Formula & Symmetry & experiment & Theory & Remark & Formation energy [eV/atom] \\
\hline
TiHf2TaSe8 & P2/m & - & r²SCAN+D3(BJ) & - & -1.31 \\
monoclinic Cr₃Cs₂RbSe₆ & No. 8 & - & r²SCAN+rVV10 & - & -1.09 \\
cubic AsCs₂F₆Rb & No. 225 & - & r²SCAN-L & doubtful: it includes the strain energy of another functional's geometry & -2.58 \\
tetragonal AlCoGe & No. 129 & - & DFT-LDA & doubtful: it includes the strain energy of another functional's geometry & -0.35 \\
tetragonal AgCa₃In₂ & No. 123 & - & PET-OMAD-S (machine-learned potential) & - & -0.43 \\
Co3Ag2Cu2 & R3m & - & GGA-PBEsol & - & 0.25 \\
tetragonal GeSbV & No. 129 & - & HSE & doubtful: it includes the strain energy of another functional's geometry & -0.24 \\
tetragonal HfMn₂P₂ & No. 139 & - & r²SCAN+rVV10 & doubtful: it includes the strain energy of another functional's geometry & -0.74 \\
monoclinic F₈Sn₂Zr & No. 12 & - & HSE & doubtful: it includes the strain energy of another functional's geometry & -3.02 \\
In2TeSe & R-3m & - & OFR2 & - & -0.43 \\
tetragonal ordered Zr₀.₅Ti₀.₅Fe & No. 123 & - & HSE & doubtful: it includes the strain energy of another functional's geometry & 0.15 \\
triclinic Au₂BaS₃SeSi & No. 1 & - & r²SCAN+SOC & doubtful: it includes the strain energy of another functional's geometry & -0.97 \\
Pd8Al & I4/mmm & - & r²SCAN & - & -0.31 \\
monoclinic Au₅Pd₇ & No. 12 & - & r²SCAN+rVV10+SOC & doubtful: it includes the strain energy of another functional's geometry & -0.07 \\
BaZnO2 & P3121 & - & DFT-LDA & doubtful: it includes the strain energy of another functional's geometry & -2.30 \\
CsRu2As2 & I4/mmm & - & r²SCAN & - & -0.50 \\
orthorhombic BrCl₂IPdRb₂ & No. 38 & - & HSE & - & -1.42 \\
cubic CrF₆La & No. 225 & - & GGA-PBEsol & - & -3.34 \\
Ca2RhPd3Ge4 & P-4m2 & - & HSE & - & -0.80 \\
monoclinic AuCs₂CuSe₂ & No. 12 & - & GGA-PBEsol & - & -0.72 \\
monoclinic BaBrFN₂Sr₃ & No. 10 & - & HSE & - & -1.61 \\
tetragonal Fe₄MgSn₆ & No. 121 & - & GGA-PBEsol & - & -0.05 \\
monoclinic Au₅Sn & No. 12 & Au5Sn (ζ′, hcp, R32): formation enthalpy -34.8 kJ/mol & PET-OMat-S (machine-learned potential) & - & -0.06 \\
hexagonal Al₃C₂NTi₆ & No. 182 & - & vdW-DF-cx & doubtful: it includes the strain energy of another functional's geometry & -0.97 \\